Simulation summary

Hf2SO (P-6m2) by optB88-vdW → formation energy per atom -2.00 eV per atom
Cu4Ni2IrCo (Pm), 1 + 1 superlattice by DFT-PBE → formation energy per atom 0.05 eV per atom